CuHg$_{2}$BS$_{4}$ (I-4) by HSE06 hybrid DFT => net magnetic moment μ 0.00 μ_B/atom
intermetallic Fe$_{5}$Co$_{4}$ (I4/mmm) by r²SCAN, from the optical spectrum => intraband plasma frequency 6.83 eV
LaPd3Se4 (Pm-3n), (211) surface by r2SCAN meta-GGA => surface energy σ 0.67 J m-2
calcium cadmium oxide (Ca$_{3}$CdO$_{4}$) (Cmmm) by DD-r²SCANH with spin-orbit coupling => calculated energy band gap 5.44 eV
ordered Mg$_{0.5}$Cd$_{0.5}$Se$_{0.5}$S$_{0.5}$ (P3m1) by r2SCAN meta-GGA => maximum directional lattice thermal conductivity at 300 K from the Boltzmann transport equation with r2SCAN 10.69 W/m-K
WMn3B4 (Pm) by r2SCAN meta-GGA => mass per unit volume 8.98 g/cm^3, energy relative to the most stable decomposition products 16 meV atom⁻¹, cohesive energy E$_{c}$ 5.74 eV/atom, Fermi-level density of states 0.23 per eV per atom
lanthanum iridium germanide (La$_{4}$Ir$_{3}$Ge) (Pmm2) by r2SCAN meta-GGA => formation energy per atom -0.80 eV/atom
DyNi6Si4 (P-6m2) by r2SCAN meta-GGA => formation energy per atom -0.69 eV/atom